| crystal | system | functional | remark | result |
|---|---|---|---|---|
| O vacancy in the near-interface region of SiO₂ on polar-face GaN | 3.0 Å into the amorphous SiO2 from interface 1, the Ga face, (0001), of GaN against SiO2, total charge 0, reaction: among the atoms of Si-Si + HF, a step that breaks Ga-F, Si-Si and O-H and forms Ga-H, Si-F and Si-F | r2SCAN+rVV10 | one path at one site in one model; not checked against measurements | EIS − E(site⁰) − E(HF, gas) -1.37 eV; ΔEFS vs. neutral site + HF(g) -2.55 eV |
| V_O defect in the interface region of a-HfO₂ on a-SiO₂, interface model 2 | 1.2 Å into the amorphous SiO2 from interface 1, total charge 0, reaction: Si-Si + HF → Si-F + H-Si | RPBE | one path at one site in one model; an end point may not be fully relaxed; may include a change elsewhere in the stack; the reactants have a lower arrangement; not checked against measurements | EIS − E(site⁰) − E(HF, gas) 0.03 eV |